Mn<sub>2</sub>Zn<sub>5</sub>Ga [Pbam, #55]
functional: DFT (r2SCAN)
formation energy per atom: -0.1 eV per atom

CsYMnCl<sub>6</sub> [P-31m, #162]
functional: BLYP
remark: doubtful: it includes the strain energy of another functional's geometry
formation energy per atom: -2.0 eV per atom

GaAlO3 [P2/m]
functional: GAM
formation energy per atom: -2.0 eV per atom

BaCa<sub>2</sub>MgSnSiO<sub>8</sub> [P3, #143]
functional: MACE-MPA-0 (machine-learned potential)
formation energy per atom: -2.7 eV per atom

tantalum(IV) telluride [Pa-3, #205]
functional: rVV10
formation energy per atom: 0.1 eV per atom

GdNiIn<sub>2</sub> [Cmcm, #63]
functional: DFT-PBEsol
formation energy per atom: -0.5 eV per atom

SrNiGa6 [P4/mmm]
functional: DFT (r2SCAN)
formation energy per atom: -0.4 eV per atom

Sr<sub>6</sub>N<sub>2</sub>BiP [Fm-3m, #225]
functional: DFT-PBEsol
formation energy per atom: -0.9 eV per atom

Ca<sub>4</sub>Hf<sub>3</sub>O<sub>10</sub> [I4/mmm, #139]
functional: N12
formation energy per atom: -3.2 eV per atom

Ru<sub>7</sub>PtNi<sub>2</sub> [P3m1, #156]
functional: DFT-PBEsol
formation energy per atom: 0.1 eV per atom

CoFe<sub>4</sub>Ni<sub>3</sub> [C2, #5]
functional: hybrid DFT (HSE06)
remark: doubtful: it includes the strain energy of another functional's geometry
formation energy per atom: -0.1 eV per atom

HfTiPd<sub>4</sub> [Pmma, #51]
functional: DFT-PBEsol
formation energy per atom: -0.7 eV per atom